Simulation summary

Within r2SCAN+D3(BJ), a two-dimensional crystal of 1T-tantalum disulphide (number of layers: 1) is found to have a cleavage energy of 0.46 J/m2.
Within PBEsol, the (001) surface of rock-salt ZnO (Fm-3m) (6.4 Å film) is found to have a calculated smallest direct gap of 2.221 eV. When bulk ZnO (wurtzite, P63mc) is measured, the band gap is 3.37 eV (bulk).
Within PBE, a neutral In antisite on the Ta site (In_Ta) in InSnTa6 (Pm-3) (32-atom simulation cell, with respect to the elemental phases) is found to have a defect formation energy of 0.41 eV.
Within MACE-MPA-0 (machine-learned potential), Tl3Ag (Fm-3m) is found to have a volume of 27.8 Å³/atom.
ordered MoSe1.5Te0.5 (Cm) was studied in GLLB-SC (remark: doubtful), where its mean electron mass equals 0.52 m_e.
Within PBEsol, the (110) surface plane of CoTi (Pm-3m) (12.5 Å thick) (remark: doubtful) is found to have a work function of 4.17 eV.
ordered Sc0.8Al0.1In0.1N (P2/m) was studied in LAK, where its hole mass (harmonic mean over directions) equals 0.459 m_e.
Within vdW-DF-cx, the (110) surface plane of diamond cubic elemental silicon (Fd-3m) (5.8 Å film with H-terminated surfaces) is found to have an electron affinity of 3.43 eV.
The (11-20) surface plane of AsBiSiZn (R3m) (4.2 Å thick) was studied in PBEsol, where its surface energy equals 0.50 J/m2.
AlPb5S2Se2Te2 (Cm) (distant pair) was studied in PBEsol (remark: doubtful), where its interaction energy of the pair (negative for attraction) equals 0.341 eV.
The (010) surface of Nb2CN (C2/m) (6.3 Å film) was studied in PBE, where its mean distance to the nearest neighbour equals 2.087 Å, its distance between the film's outermost nuclei equals 4.867 Å and its shortest distance between two atoms equals 2.039 Å.
Within r2SCAN, N2ScY (P4/mmm) (remark: doubtful: it includes the strain energy of another functional's geometry) is found to have an energy of formation of -2.03 eV/atom.
The (110) surface plane of HfN3NbZr (I4mm) (4.5 Å thick) was studied in PBEsol, where its surface energy equals 1.56 J/m2.
Within r2SCAN, the (11-20) surface plane of N3NbTiZr (P3m1) (7.7 Å thick) is found to have a density of states within about 0.2 eV of the Fermi level of 0.465 states/eV per atom.
Within LAK, a two-dimensional crystal of ordered Sn0.5Ge0.5Se2 is found to have a calculated band gap of 0.72 eV.
ordered PtGe0.5Si0.5 (Pmc21) was studied in PBE, where its energy of formation equals -0.55 eV/atom.
The (100) surface plane of ordered Ta0.25Nb0.75N (Imm2) (5.9 Å thick) was studied in LDA, where its work function equals 4.36 eV.
Within vdW-DF-cx, a two-dimensional crystal of HfSeTe (P3m1) (number of layers: 1) is found to have a work function of 4.90 eV.
Within PBE, a neutral Al-on-Ga antisite (site 2 of 3) in InGa3AlSb5 (Cm) (30-atom cell, from the pure elements) (remark: doubtful) is found to have a defect formation energy of 0.01 eV.
Within r2SCAN, the neutral Si vacancy (V_Si) (site 2 of 3) in ordered Zr0.25Ti0.75Si0.75Ge0.25 (Pm) (32-atom simulation cell, with respect to the elemental phases) (remark: doubtful: it includes the strain energy of another functional's geometry) is found to have a defect formation energy of 2.32 eV.
Within PBEsol, Cu3Au-type Au3Pd is found to have a density of states within about 0.4 eV of the Fermi level of 0.372 states/eV per atom and an energy of mixing from Pd and Au in the Fm-3m structure of -76.03 meV/atom.
Within PET-OMat-S (machine-learned potential), Al5Cu4Fe (P4/mmm) is found to have a bulk modulus of 128 GPa.
Within r2SCAN+rVV10, a C atom occupying a N lattice site (C_N) (next to 6 Hf) in ordered Hf0.4Ti0.6N (R-3m) (20% C substitution) is found to have a density of states within about 0.4 eV of the Fermi level of 0.361 states/eV per atom.
Within PET-OMAD-S+D3(BJ) (machine-learned potential), a two-dimensional crystal of ordered MoSe0.5S1.5 (Cm) (number of layers: 1) is found to have a cleavage energy of 0.85 J/m2.